Task: estimate the DFT-r2SCAN result for MgIr3B (P-62m, No. 189).
Answer: ⟨q_Bader⟩(Mg) 1.65 e, ⟨q_Bader⟩(Ir) -0.61 e and ⟨q_Bader⟩(B) 0.18 e

Q: What does r²SCAN shifted to the HSE06 gap + spin-orbit coupling give for AgIn2Te3At (Cm)?
A: The calculated absorption onset relative to the band gap is 0.15 eV, the direct optical absorption onset E_onset at 10 μm⁻¹ is 2.04 eV, the α_dir(589 nm) is 12 per μm and the limiting efficiency of a 0.5-micrometre-thick solar cell based on the direct absorption spectrum is 26.7 %.